## ScBi2FeO6 (R3, rhombohedral)
MACE-MPA-0 (machine-learned potential) results
volume: 13.7 Å3/atom

## Be4CuZn (F-43m, cubic)
PET-OMat-S (machine-learned potential) results
volume: 9.4 Å3/atom